First-principles data

Q: What does rev-vdW-DF2//r²SCAN+rVV10 give for MoO2Cl2 on fluorinated monoclinic HfO2(-111) with 18.3 F/nm² (molecularly adsorbed at 0.76 per nm²) (remark: not checked against measurements; the surface is metastable, as it has a lower form; a bond of the surface opens)?
A: The adsorption energy (negative if bound) is -0.80 eV.

Task: estimate the ωB97M-V//r²SCAN+rVV10 result for SiH3Cl precursor or reactant on an unpassivated α-Al2O3(0001) surface (molecularly adsorbed at 0.73 per nm²) (remark: not checked against measurements; partly dissociated, with a bond stretched by over 18%; at best metastable, as a reacted form is lower in r2SCAN+rVV10; a bond of the surface opens).
Answer: adsorption energy (negative if bound) -1.59 eV

Q: What does rev-vdW-DF2 give for Si(CH3)3(OH) on the (0001) surface of ruthenium (remark: this method missed its lab check)?
A: The adsorption energy E_ads (negative = bound) is -0.90 eV and the ΔE_form (ref. CH4(g), SiH4(g), H2O(g), H2(g)) is -1.05 eV.

Q: What does rev-vdW-DF2//r²SCAN+rVV10 give for O3 adsorbed on bare Si0.5Ge0.5(100), with buckled dimers (p(2×2)) (coverage 0.82 per nm², intact) (remark: the same calculation in r2SCAN+rVV10 missed its lab check; one random arrangement of the alloy; at best metastable, as a reacted form is lower in r2SCAN+rVV10)?
A: The adsorption energy (negative if bound) is -3.99 eV.

Q: What does r²SCAN+rVV10//rev-vdW-DF2 give for MoF5 adsorbed on Si-terminated Mo5Si3(110) (remark: the same calculation in rev-vdW-DF2 missed its lab check; some starts fell apart, so it may be short-lived)?
A: The adsorption energy E_ads (negative = bound) is -2.86 eV and the formation energy with Mo(s), HF(g) and H2(g) as reference states is -3.72 eV.

Q: What does r²SCAN+rVV10 give for Ga(CH3)3 on bare W(110) (molecularly adsorbed at 0.88 per nm²) (remark: this method missed its lab check; at best metastable, as a reacted form is lower in r2SCAN+rVV10)?
A: The adsorption energy (negative if bound) is -2.04 eV.

Q: What does r²SCAN+rVV10 in VASP give for NbCl5-adsorbed α-cristobalite SiO2 (101) surface, 4.9 single silanol groups/nm² (molecularly adsorbed at 0.61 per nm²) (remark: this method missed its lab check)?
A: The adsorption energy (negative if bound) is -1.09 eV.

Task: estimate the optB88-vdW//rev-vdW-DF2 result for Zn(C2H5)2 on the (111) surface of iridium (remark: the same calculation in rev-vdW-DF2 missed its lab check; some starts fell apart, so it may be short-lived).
Answer: adsorption energy E_ads (negative = bound) -1.81 eV and formation energy with Zn(s), CH4(g) and H2(g) as reference states 1.90 eV

Q: What does r²SCAN+rVV10 give for NO adsorbed on F-terminated Si(100)-(2×1) with one F per dimer atom (molecularly adsorbed at 0.85 per nm²) (remark: not checked against measurements; at best metastable, as a reacted form is lower in r2SCAN+rVV10)?
A: The adsorption energy (negative if bound) is -0.30 eV.

Q: What does r²SCAN+rVV10 give for SiMe3(OMe) adsorbed on bare Mo(110) (molecularly adsorbed at 0.89 per nm²) (remark: this method missed its lab check)?
A: The adsorption energy (negative if bound) is -1.05 eV.

Q: What does r²SCAN+rVV10//rev-vdW-DF2 give for atomic I adsorbed on Si/Ti-terminated C54-TiSi2(131) (axes a < b < c) (remark: the same calculation in rev-vdW-DF2 missed its lab check)?
A: The adsorption energy E_ads (negative = bound) is -3.24 eV and the formation energy w.r.t. HI(g) + H2(g) is -2.15 eV.

Task: estimate the rev-vdW-DF2//r²SCAN+rVV10 result for H2/bixbyite-Y2O3(111) (clean surface) (molecularly adsorbed at 0.52 per nm²).
Answer: adsorption energy (negative if bound) -0.14 eV

Q: What does rev-vdW-DF2//r²SCAN+rVV10 give for the AlCl3/AlN(10-10) adsorption system with a bare substrate (molecularly adsorbed at 1.08 per nm²) (remark: not checked against measurements; counts from the monomer, though the vapour can be largely dimers; at best metastable, as a reacted form is lower in r2SCAN+rVV10)?
A: The adsorption energy (negative if bound) is -3.97 eV.

Q: What does rev-vdW-DF2 give for PH3 adsorbed on TiN(111), with a full layer of NH in the places of the next N (coverage 1.08 per nm², intact) (remark: not checked against measurements; an idealized termination)?
A: The adsorption energy (negative if bound) is -0.20 eV.

Task: estimate the r²SCAN+rVV10 result for NH3 adsorbed on amorphous Si3N4 with 4.3 NH2 and 4.3 NH per nm² (coverage 0.86 per nm², intact) (remark: not checked against measurements; one small patch, and a learned potential made the glass; the surface is metastable, as it has a lower form).
Answer: adsorption energy (negative if bound) -0.61 eV

Task: estimate the RPBE-D3//r²SCAN+rVV10 result for AlMe3 adsorbed on Ge(111), with one Cl on each top Ge atom (coverage 0.80 per nm², intact) (remark: not checked against measurements; counts from the monomer, though the vapour can be largely dimers).
Answer: adsorption energy (negative if bound) -0.34 eV

Q: What does r²SCAN+rVV10 give for HfF4 adsorbed on hydroxylated anatase TiO2(001) with 4.7 × 10¹⁴ terminal OH per cm² (molecularly adsorbed at 0.78 per nm²) (remark: not checked against measurements; the real surface's reconstruction is left out)?
A: The adsorption energy (negative if bound) is -2.49 eV.

Task: estimate the rev-vdW-DF2 result for CH3CH2CH2CH3 adsorbed on Si-terminated Mo3Si(110) (remark: this method missed its lab check).
Answer: adsorption energy E_ads (negative = bound) -0.41 eV and formation energy w.r.t. CH4(g) + H2(g) 1.54 eV

Q: What does RPBE//rev-vdW-DF2 give for Cl atom adsorbed on the Al/Co-terminated (110) surface of CoAl (remark: the same calculation in rev-vdW-DF2 missed its lab check)?
A: The adsorption energy E_ads (negative = bound) is -3.24 eV and the formation energy w.r.t. HCl(g) + H2(g) is -1.04 eV.

Q: What does RPBE//rev-vdW-DF2 give for atomic Cl adsorbed on Mo/N-terminated β-Mo2N(001) (remark: the same calculation in rev-vdW-DF2 missed its lab check)?
A: The adsorption energy E_ads (negative = bound) is -3.66 eV and the formation energy w.r.t. HCl(g) + H2(g) is -1.46 eV.

Q: What does r²SCAN+rVV10 give for SiHCl3 adsorbed on hydroxylated wurtzite ZnO(10-10), with 3.0 terminal OH, 3.0 bridging OH and 3.0 H2O per nm² (coverage 0.75 per nm², intact) (remark: not checked against measurements; at best metastable, as a reacted form is lower in r2SCAN+rVV10; a bond of the surface opens)?
A: The adsorption energy (negative if bound) is -1.13 eV.

Q: What does rev-vdW-DF2 give for Ni(tmeda)Cl2 adsorbed on Ni/Si-terminated NiSi(010) (axes b < a < c) (tmeda: tetramethylethylenediamine) (remark: this method missed its lab check; some starts fell apart, so it may be short-lived)?
A: The adsorption energy E_ads (negative = bound) is -2.97 eV and the ΔE_form, energy zero set by solid Ni and CH4, NH3, HCl and H2 gases is 2.13 eV.

Q: What does r²SCAN+rVV10 give for Zr(NEtMe)4 adsorbed on hydroxylated hexagonal La2O3(0001), with 10.0 OH per nm² (molecularly adsorbed at 0.83 per nm²) (remark: not checked against measurements; one of several forms of this termination; the surface is metastable, as it has a lower form; a bond of the surface opens)?
A: The adsorption energy (negative if bound) is -1.96 eV.

Q: What does HSE06-D3//r²SCAN+rVV10 give for RuCpEt(CO)2 adsorbed on bare Cu2O(111) (molecularly adsorbed at 0.81 per nm²) (remark: not checked against measurements; the surface is metastable, as it has a lower form)?
A: The adsorption energy (negative if bound) is -1.34 eV.

Q: What does RPBE//rev-vdW-DF2 give for N2H4 on the (111) surface of rhodium (remark: the same calculation in rev-vdW-DF2 missed its lab check)?
A: The adsorption energy E_ads (negative = bound) is -0.60 eV and the formation energy w.r.t. NH3(g) + H2(g) is 1.41 eV.